Computed values

crystal & case & functional & remark & result \\
\hline
bare Ru(0001) & ordered monolayer of the thiol C6H6S (R-SH → RS* + ½ H2, R = phenyl), 3.17 molecules per nm², 1 per cell & r2SCAN+rVV10 on rev-vdW-DF2 geometries & not checked against measurements & energy change per molecule on reaction of the gas with the uncoated surface (negative if energy is released) -2.98 eV; bare-substrate work function 5.17 eV \\
(-111) face of bare monoclinic HfO2 & ordered monolayer of the thiol C6HF5S (R-SH → RS* + H*, R = pentafluorophenyl, H* on a surface anion), 1-molecule cell, 2.29 molecules/nm² & BEEF-vdW on rev-vdW-DF2 geometries & not checked against measurements & energy change per molecule on reaction of the gas with the uncoated surface (negative if energy is released) -1.60 eV \\
adsorbate-free Cu(100) surface & ordered monolayer of the thiol C11H24OS (R-SH → RS* + ½ H2, R = 11-hydroxyundecyl), 2-molecule cell, 5.26 molecules/nm² & rev-vdW-DF2 & not checked against measurements; without the metal adatoms that real thiolates bind & energy change per molecule on reaction of the gas with the uncoated surface (negative if energy is released) -2.37 eV; SAM formation energy per area vs the unfunctionalized surface and gas-phase precursor (favorable when negative) -12.5 eV/nm² \\
bare (0001) surface of α-Al2O3 & ordered monolayer of the sulfonic acid C6H6O3S (R-SO3H → RSO3* + H*, R = phenyl, H* on a surface anion), 2-molecule cell, 3.41 molecules/nm² & BEEF-vdW on rev-vdW-DF2 geometries & not checked against measurements & energy change per molecule on reaction of the gas with the uncoated surface (negative if energy is released) -2.85 eV \\
adsorbate-free W(110) surface & ordered monolayer of the alcohol C12H26O (R-OH → RO* + ½ H2, R = dodecyl), 2-molecule cell, 4.04 molecules/nm² & optB88-vdW on rev-vdW-DF2 geometries & not checked against measurements & energy change per molecule on reaction of the gas with the uncoated surface (negative if energy is released) -2.91 eV \\
bare TiN(100) & ordered monolayer of the phosphonic acid C2H7O3P (R-PO(OH)2 → RPO3H* + ½ H2, R = ethyl), 3.2 molecules per nm², 2 per cell & optB88-vdW on rev-vdW-DF2 geometries & not checked against measurements & energy change per molecule on reaction of the gas with the uncoated surface (negative if energy is released) -3.49 eV \\
adsorbate-free Co(0001) surface & ordered monolayer of the phosphonic acid C4H11O3P (R-PO(OH)2 → RPO3H* + ½ H2, R = butyl), 1-molecule cell, 3.17 molecules/nm² & rev-vdW-DF2 & not checked against measurements & energy change per molecule on reaction of the gas with the uncoated surface (negative if energy is released) -1.92 eV; SAM formation energy per area vs the unfunctionalized surface and gas-phase precursor (favorable when negative) -6.1 eV/nm²; bare-substrate work function 5.23 eV \\
bare (101)-oriented anatase TiO2 substrate & ordered monolayer of the alcohol C8H18O (R-OH → RO* + H*, R = octyl, H* on a surface anion), 2-molecule cell, 3.45 molecules/nm² & optB88-vdW on rev-vdW-DF2 geometries & not checked against measurements; protons moved, so the layer isn't quite the equation's product & energy change per molecule on reaction of the gas with the uncoated surface (negative if energy is released) -1.81 eV \\
(001) face of bare monoclinic WO3 & ordered monolayer of the carboxylic acid C12H24O3 (R-COOH → RCOO* + H*, R = 11-hydroxyundecyl, H* on a surface anion), 2-molecule cell, 3.69 molecules/nm² & rev-vdW-DF2 & not checked against measurements; protons moved, so the layer isn't quite the equation's product & energy change per molecule on reaction of the gas with the uncoated surface (negative if energy is released) -2.22 eV; SAM formation energy per area vs the unfunctionalized surface and gas-phase precursor (favorable when negative) -8.2 eV/nm² \\
adsorbate-free Mo(110) surface & ordered monolayer of the phosphonic acid C4H11O3P (R-PO(OH)2 → RPO3* + H2, R = butyl), 2-molecule cell, 4.09 molecules/nm² & optB88-vdW on rev-vdW-DF2 geometries & not checked against measurements & energy change per molecule on reaction of the gas with the uncoated surface (negative if energy is released) -3.77 eV \\
(0001)-oriented alpha-quartz SiO2 substrate with 9.7 geminal surface hydroxyls per nm² & ordered monolayer of the aminosilane C6H17NSi (O-H* + R-SiMe2(NMe2) → O-SiMe2R* + HNMe2, R = ethyl), 2-molecule cell, 2.44 molecules/nm² & BEEF-vdW on rev-vdW-DF2 geometries & not checked against measurements & energy change per molecule on reaction of the gas with the uncoated surface (negative if energy is released) -0.76 eV \\
Si(111) surface whose outermost atoms are each bonded to one terminal H & ordered monolayer of the alkene C13H26 (Si-H* + R-CH=CH2 → Si-CH2CH2R*, R = undecyl), 2-molecule cell, 5.21 molecules/nm² & rev-vdW-DF2 & not checked against measurements & energy change per molecule on reaction of the gas with the uncoated surface (negative if energy is released) -1.64 eV; SAM formation energy per area vs the unfunctionalized surface and gas-phase precursor (favorable when negative) -8.6 eV/nm² \\